formula & symmetry & case & theory & result \\
\hline
NbGe₃₈Sb₇I₈ & R3 & - & HSEsol & magnetic moment 0.0 Bohr magnetons per atom \\
Ca₂Al₇(11-29) surface & R-3m & - & r2SCAN meta-GGA & surface energy per unit area 0.9 J/m² \\
LaNi₂Si₂ & I4/mmm & - & DFT (PBEsol) & density ρ 6.54 g/cm3; energy relative to competing phases 6 meV atom⁻¹; D(EF) 0.77 per eV per atom \\
hexagonal vanadium diboride & - & - & a learned potential, on slabs that it relaxed and DFT didn't & ⟨γ⟩_Wulff (MLIP-relaxed slabs, not DFT-relaxed) 2.63 J/m²; relative area of the predominant {hkl} family on the equilibrium crystal shape (ECS), from MLIP-optimized slabs without DFT reoptimization 97.6 %; flatness of the Wulff construction from slabs optimized with a machine-learned interatomic potential and not with DFT 1.1; equilibrium morphology elongation (slabs optimised with an ML potential, not with DFT) 1; equilibrium morphology sphericity (slabs optimised by ML potential, not by DFT) 0.89 \\
ordered NiGe₀.₅Si₀.₅ & P2₁/m & compare: elements & BEEF-vdW & DFT formation energy E_form (BEEF-vdW) -0.342 eV atom⁻¹; standard deviation σ_BEEF of the formation energy E_f 0.113 eV atom⁻¹ \\
LaMgNi3B & P6/mmm & - & r²SCAN+rVV10 & formation energy -0.3 eV atom⁻¹ \\
ordered GaSb₀.₂₅P₀.₇₅(010) surface & Amm2 & - & r²SCAN+rVV10 & surface energy per unit area 1.0 J/m² \\
KNaGeO₃ & Pna2₁ & - & r2SCAN meta-GGA & formation energy -1.9 eV atom⁻¹ \\